Within RPBE, C diffusion along the coincidence interface of Rh(111) with TiN(001) (matched at 16:11 surface cells, rotated by 4.3°, TiN strained by 2.4% and -0.8%) (remark: the same calculation in r2SCAN missed its lab check; an idealized interface) is found to have a relative stability of substitutional C (energy above the lowest-energy C state there) of 1.12 eV and a ΔE(C_i) relative to the most stable C state there of 0.00 eV.
C diffusion along the Σ7 (321)[-111] symmetric tilt grain boundary in bcc Mo was studied in RPBE (remark: the same calculation in r2SCAN missed its lab check), where its relative stability of substitutional C (energy above the lowest-energy C state there) equals 1.26 eV and its ΔE(C_i) relative to the most stable C state there equals 0.00 eV.